Formula  Symmetry  Case  Functional  Remark  Result
triclinic Sr24W7AsO48  P-1  -  r²SCANh  the magnetic order is undecided  net spin moment 0.0 Bohr magnetons per atom
orthorhombic Mg2AlO2(BO3)  Pbam  (0 1 0) face  r²SCAN  -  surface energy γ 2.3 J/m²
Ta2Al4C5  R-3m  -  r²SCAN  -  average volume per atom 11 Å^3/atom
cubic FeCo3  Fm-3m  (3 3 1) face  r²SCAN  -  work function Φ 4.5 eV